First-principles data

| Crystal | System | Method | Remark | Result |
|---|---|---|---|---|
| CH3COOH adsorbed on clean TiC(100) | molecular adsorbate, areal density 0.82 nm⁻² | rev-vdW-DF2 | - | shortest bond from adsorbate O to surface Ti 2.19 Å |
| orthorhombic Hf0.5Zr0.5O2 between TiN(111) electrodes | Zr atom (bonded to 3 N at 2.21 to 2.26 Å and 1 O at 2.35 Å; 0.2 Å from the defect's centre; in the electrode's outer plane that the polarization points towards) at a Ti vacancy (in the electrode's outer plane that the polarization points towards) in a stack | PBEsol ΔSCF on r2SCAN geometries | atoms' shifts narrowly missed their lab check; one small model of the interface; atoms move off their sites; the stack's own moments are left out; the oxide's binding energies are probably too high | difference of the Zr 3d binding energy from that of gaseous ZrF4 (the solid's counted from the Fermi level, and the gas's from the vacuum level) -11.36 eV |
| surface step ZrF<sub>4</sub>* + AlH<sub>3</sub>* → AlH<sub>3</sub>F* + ZrF<sub>3</sub>* at the Al-terminated (110) facet of D0_23-type ZrAl<sub>3</sub> | - | rev-vdW-DF2 | this method missed its lab check | activation barrier from the separately adsorbed reactants 1.28 eV |
| non-crystalline In-Ga oxide of metal composition In:Ga = 3:1 | In atom (bonded to 5 O; 3.77 Å from the defect) at an O vacancy with one H 3.2 Å away (charge -1; as H on metal; the missing O was bonded to 4 In; the metals nearest to the vacant site are In at 1.8 Å, In at 1.8 Å, In at 2.4 Å, In at 3.8 Å and In at 3.8 Å) | DFT (r2SCAN) | such values missed their lab check, which had only other elements; a learned potential made the glass; metals trap two of the electrons, and in HSE06 such forms are almost never as stable as charge +1 | quadrupole coupling C_Q of ¹¹⁵In 206 MHz; field-gradient asymmetry η 0.89 |